| formula | space group | system | functional | result |
|---|---|---|---|---|
| triclinic C18H12N4 | P-1, triclinic | - | HSE06+D3 | largest H–ligand distance in the first coordination shell 1.094 angstrom |
| phenanthrene (C14H10) | - | at 3 GPa | HSE06+D3 | largest H–ligand distance in the first coordination shell 1.083 angstrom; relative change in volume ΔV/V_0 -15.23 % |
| C6H6Se4 | P21 | at 2 GPa | HSE06+D3 | largest H–ligand distance in the first coordination shell 1.097 angstrom; relative change in volume ΔV/V_0 -14.61 % |